First-principles data

With r2SCAN+U, we obtain for NbFeNiO4F2 (Pm) a gap slope with pressure of -23.9 meV/GPa, a calculated gap slope with log volume of 3.79 eV, a log moment slope with log volume of 0.04 and a hydrostatic bulk modulus of 159 GPa.
Calculations on SnZnTeO6 (P321) with r2SCAN shifted to the HSE06 gap yield a refractive index at 589 nm (across c) of 1.99 and a refractive index at 589 nm (along c) of 1.95.
With r2SCAN+rVV10, we obtain for Cs3RbAg2Sb2 (Pm) an electron mass (along b) of 0.33 m_e, an electron mass (at 7° from a) of 0.51 m_e and an electron mass (at 7° from the normal to the ab plane) of 0.71 m_e.
With r²SCAN, we obtain for KGd(BH4)4 (P21/c) a volume of 10.0 Å³/atom.